Formula	Symmetry	Functional	Bulk elastic modulus [GPa]
Pt2CuRu3Zr3Sc3	Imm2	r2SCAN	161
Sn2Cu2Pd	P-6m2	PBEsol	111
Al3CuRh2W2	P4mm	PET-MAD-S 1.6 (machine-learned potential)	183
Cu5Au3	Cmmm	EAM (force field)	117
HfPtGa	P-6m2	PET-OMat-S (machine-learned potential)	133
TiSc4O4	I4/m	MACE-MPA-0 (machine-learned potential)	153
vanadium phosphide (VP)	P-6m2	PBEsol	188
IrRuMo4W2	Pmmm	PET-OMAD-S (machine-learned potential)	285
Sc2SiS	R-3m	HSE06	84
GaAl2In2Sb4As	Imm2	SevenNet-l3i5 (machine-learned potential)	44
Mg2B	P-3m1	PET-OMat-S (machine-learned potential)	61
ZnBa2F6	P-3m1	PBEsol	78
VLiSe3	Cm	BEEF-vdW	10
Al2Cu2Se3S	C2	PBEsol	77
GdFClI	R3m	SevenNet-l3i5+D3(BJ) (machine-learned potential)	23
Fe3Se	Cmcm	PBEsol	147